Simulation summary

| Crystal | Symmetry | Case | Theory | Result |
|---|---|---|---|---|
| manganese rhodium ruthenium oxide (MnRhRuO6) | #102 | - | DFT-r2SCAN | site magnetic moment (max.) 2.42 μ_B; magnetic polarization J 0.26 T; magnitude of the spin polarization at the Fermi level 70 %; ferromagnetic stabilization energy relative to the lowest competing magnetic order 29 meV per magnetic atom |
| La2PtH4O2 | #69 | - | DFT-r2SCAN | formation enthalpy -1.8 eV atom⁻¹ |
| iridium vanadium oxide (IrVO4) | #18 | treated as non-magnetic | r2SCAN+rVV10 | volumetric mass density 8.70 g/cc; atomization energy per atom 5.78 eV atom⁻¹ |
| tantalum manganese silicide (TaMnSi) | #189 | - | DFT-r2SCAN | volumetric mass density 10.40 g/cc; energy relative to competing phases 24 meV/atom; atomization energy per atom 5.84 eV atom⁻¹; Fermi-level density of states 0.50 per eV per atom |